Computed values

Au [Fm-3m, cubic], vacancy-mediated jump of one Hf solute atom into an adjacent vacant Au site, 2.92 Å jump with fractional vector 0, 0.5, 0.5 by PBEsol + a wind-force scattering model (remark: the same calculation in r2SCAN missed its lab check; may depend on the cell's size) -> electron-wind coefficient K = Z*_wind ρ for current along the jump (negative for a push along the electron flow) -212 μΩ-cm
the gas-phase ion-pair formation e⁻ + RhCp(PMe3) → RhCp⁻ + PMe3⁺ + e⁻ by B2GP-PLYP-D3(BJ)//ωB97X-D3(BJ) (remark: not checked against measurements; a ground state's spin is unsure) -> minimum energy thermochemically required for the reaction at 0 K 9.20 eV
CH3C(CH2)NCHC* -> CH2C(CH2)NCHC* + H* on δ-Ni2Si(100) with Ni termination, in the b < a < c setting by harmonic transition-state theory on RPBE//rev-vdW-DF2 (remark: the surface itself rearranges) -> log10 of the rate constant of the forward reaction in s⁻¹ at 200 °C 3.3, log10 of the rate constant of the forward reaction in s⁻¹ at 300 °C 4.9, log10 of the rate constant of the forward reaction in s⁻¹ at 400 °C 6.1, log10(k_rev/s⁻¹) at 300 °C, per site at unit coverages 8.2
Ti-doped antipolar orthorhombic Pbca ZrO2 with 6.25% of the cation sites occupied by Ti, clamped to the polar phase's (001) plane at +2% biaxial strain, in its own lowest orientation, one quasi-random Zr30Ti2O64 cell by DFT (PBEsol) (remark: not checked against measurements) -> energy relative to the polar o-phase (Pca2_1) film -7.2 meV per formula unit